First-principles data

At the PBEsol level, YAgSeS in P3m1 (SL with (m, n) = (1, 1)) shows a hole conductivity effective mass (directional harmonic mean) of 0.360 m0, a G_VRH of 18.06 GPa, a Young's modulus (Voigt–Reuss–Hill average) of 49.72 GPa, an elastic stiffness coefficient c11 of 108.3 GPa, an elastic stiffness coefficient c12 of 46.72 GPa and an elastic stiffness coefficient c13 of 47.31 GPa.
At the r2SCAN level, ordered Sr0.75Ca0.25Br2 in I4/mmm (remark: doubtful) shows a hole conductivity effective mass (directional harmonic mean) of 0.831 m0.
According to LDA, CaSn2Se3 in Immm has a hole conductivity effective mass (directional harmonic mean) of 0.106 m0, a G_VRH of 33.06 GPa, a Young's modulus (Voigt–Reuss–Hill average) of 83.43 GPa, a ν_H of 0.262 and an isotropic aggregate V_P of 4.294 km s⁻¹.
At the r2SCAN level, CsTlCu2Br4 in I222 shows a hole conductivity effective mass (directional harmonic mean) of 2.651 m0 and a maximum zone-centre phonon frequency ω_max of the modelled cell of 301.2 1/cm.